Computed values

formula & symmetry & case & functional & remark & result \\
\hline
ZrMoWO8 & P3m1, No. 156 & - & DD-r2SCANH & - & calculated band gap Eg 6.01 eV \\
GeSi11 & C222 & As substituting for Ge, 1 in 4 & GGA-PBEsol & - & substitutional energy 0.30 eV \\
ordered Zr0.5Ti0.5Ge0.5Si1.5 & C2221, No. 20 & neutral point defect V_{Si} (10-fold site), 36-atom supercell, referenced to the pure elements & AM05 & doubtful: it includes the strain energy of another functional's geometry & E_form 2.29 eV \\
Hg2ZnSTe2 & I-4m2, No. 119 & point defect Se_{S}, 1/5 substitution & HSE12 & - & calculated largest gap near EF 0.798 eV; calculated gap between the highest occupied and lowest unoccupied levels 0.798 eV \\
Mo2CrS2Se4 & P3m1 & As substituting for Se (site 2 of 4), 1 in 16 & PBEsol+DMFT & doubtful: the cells may differ in a second way, such as a distortion that only some of them made, so their differences needn't come from the stated change & maximum long-time d-shell magnetic moment in the paramagnetic phase 0.929 μB; largest instantaneous d-shell moment m_inst 2.230 μB \\
MoWO6 & P4mm & neutral W vacancy, 32-atom cell, from the pure elements & r2SCAN meta-GGA & doubtful: the cell's symmetry or starting geometry may have kept it from a lower structure & E_form 17.65 eV \\
Rh5AuIn4 & P4/mmm, No. 123 & point defect Ag_{Rh} (next to 8 In and 6 Rh), 1/20 substitution & r2SCAN meta-GGA & - & lattice constant a 3.227 Å; lattice parameter c 15.80 Å; doped-site bond distance d_avg, averaged over the 14 nearest neighbours 2.995 Å; change in average atomic volume 0.871 % \\
Nb3MoAl2C2 & P3m1, No. 156 & point defect Ta_{Nb} (site 1 of 3), 1/12 substitution & HSE06 hybrid DFT & - & substitutional energy 0.01 eV \\
V7Co6 & - & (10-11) film, roughly 8 Å in thickness, outermost Co sites occupied by Ni & r2SCAN meta-GGA & doubtful: the cells may differ in a second way, such as a distortion that only some of them made, so their differences needn't come from the stated change & workfunction 4.20 eV \\
IrNi5 & P-62m, No. 189 & - & GGA-PBEsol & - & incompressibility 246 GPa \\
Ni3MoAl2B4 & Cm, No. 8 & - & vdW-DF & doubtful: it includes the strain energy of another functional's geometry & excess enthalpy over a mechanical mixture of Cmmm Ni2AlB2 and Cmmm Mo2AlB2 48.86 meV atom⁻¹ \\
(11-20)-oriented SrRuFeO6 surface & P312, No. 149 & thickness t = 10.1 Å & PET-OMat-S (machine-learned potential) & - & surface energy γ 0.42 J/m² \\
(10-10)-oriented CaLa2Te3 surface & P-3m1, No. 164 & thickness t = 7.8 Å & r2SCAN meta-GGA & - & surface energy γ 1.00 J/m² \\
(101)-oriented AuAgIn4 surface & P4/mmm, No. 123 & thickness t = 15.1 Å & HSE06 hybrid DFT & doubtful: it includes the strain energy of another functional's geometry & surface energy γ 0.62 J/m² \\
CaY2ZrO6 & R3, No. 146 & point defect Ba_{Y} (site 2 of 2), 1/8 substitution & optB88-vdW & - & cell spin magnetic moment 1 μB; highest spin moment of any atom 0.118 μB \\
Ir2AuZn3 & P4/mmm & (110) surface, 8.7 Å film & HSE06 hybrid DFT & - & workfunction 4.92 eV \\
TiPd2 & I4/mmm, No. 139 & point defect Cu_{Ti}, 1/9 substitution & r2SCAN+SOC & - & substitutional energy 1.71 eV \\
Zr2Pt3PdSi4 & P-4m2, No. 115 & neutral point defect V_{Pd}, 40-atom supercell, referenced to the pure elements & r2SCAN+SOC & doubtful: it includes the strain energy of another functional's geometry & E_form 1.21 eV \\
InAu2Sb & Pmmn & Pb substituting for In, 12.5% Pb & r2SCAN meta-GGA & - & lattice constant a 4.402 Å; lattice constant b 5.574 Å; lattice parameter c 7.558 Å; doped-site bond distance d_avg, averaged over the 6 nearest neighbours 2.982 Å; change in average atomic volume 0.935 % \\
(001)-oriented Ca8Mg2Rh surface & C2/m, No. 12 & thickness t = 13.4 Å & r2SCAN+SOC & doubtful: it includes the strain energy of another functional's geometry & surface energy γ 0.53 J/m² \\
(11-20)-oriented BaRh2Zn surface & R-3m, No. 166 & thickness t = 11.1 Å & r2SCAN meta-GGA & - & D(E) averaged from about 0.2 eV below to about 0.2 eV above EF 0.848 states/eV per atom \\
Ga4BAs4Sb & R3m, No. 160 & - & rev-vdW-DF2 & doubtful: it includes the strain energy of another functional's geometry & formation energy from the elements -0.04 eV/atom \\
BaAlGaSe4 & Ama2 & - & r2SCAN meta-GGA & - & incompressibility 30 GPa \\
Co3IrAlGa3 & Pmmm, No. 47 & - & r2SCAN meta-GGA & - & mean Ga–neighbor distance (8 nearest neighbors) 2.513 Å \\